Computed values

β-Si3N4, vacancy–hydrogen complex (v_N–H_i), nitrogen site having 3 silicon neighbours, mean distance 1.74 Å, excess of spin-up over spin-down worth 0 μB at charge 0 and 1 μB at charge -1, charge 0 relaxed to a metastable form
functional: HISS
remark: one charge is never the lowest (negative U); one vibration describes it poorly; from an extrapolated curve; such barriers missed their lab check, and real ones can be far lower
classical capture barrier from the configuration-coordinate curves (electron capture at charge 0): 0.13 eV